Calculated properties

hexagonal Sr5V3O13 in No. 176 by r²SCAN -> Pugh's ductility index (B/G) 2.31, longitudinal wave speed cL 5.36 km/s, shear sound velocity 2.81 km/s, average acoustic velocity 3.14 km/s, characteristic Debye temperature Θ 375 K, minimal lattice thermal conductivity (k_min) 0.98 W/(m K)
rhombohedral Ba2PdCu in No. 160 by r2SCAN+rVV10 -> CIELAB lightness L* 69, CIE a* 7, CIELAB b* (+ yellow, − blue) -1, C*ab 7